DFT results

intermetallic Rh3Pt4Zn2 (space group C2/m) by r2SCAN meta-GGA => μ_0M_s 0.052 T, spin polarization P at the Fermi energy 12 %
cerium niobium oxide (CeNbO4) (space group C2/c) by r²SCAN+U => μ_0M_s 0.14 T
intermetallic Ti6Co2Ni (space group Fmmm) by r2SCAN meta-GGA => μ_0M_s 0.14 T, spin polarization P at the Fermi energy 21 %
scandium copper phosphide (Sc6CuP2) (space group P-62m) by r2SCAN meta-GGA => μ_0M_s 0.37 T, spin polarization P at the Fermi energy 57 %
actinium neptunium titanium oxide (AcNpTiO6) (space group P312) by r2SCAN meta-GGA => μ_0M_s 0.17 T
GdCeSe4S2 (space group Amm2) by r²SCAN+rVV10 => μ_0M_s 0.49 T, spin polarization P at the Fermi energy 57 %
copper platinum rhodium oxide (CuPt2RhO6) (space group Cmmm) by r²SCAN+U => μ_0M_s 0.17 T, spin polarization P at the Fermi energy -87 %
cesium potassium plutonium chloride (CsKPuCl6) (space group Cc) by r²SCAN+U => μ_0M_s 0.16 T